formula & system & functional & remark & reaction energy with each species adsorbed separately [eV] \\
\hline
reaction N2H4* → 2 NH2* on Ru(0001) precovered with 0.6 cymene per nm² & 1.59 nm² cell, cymene: p-cymene & optB88-vdW//rev-vdW-DF2 & not checked against measurements & -1.82 \\
reaction CH$_{3}$NC* + O* → CH$_{2}$NC* + OH* on the Mo(111) surface & - & rev-vdW-DF2 & not checked against measurements & 0.55 \\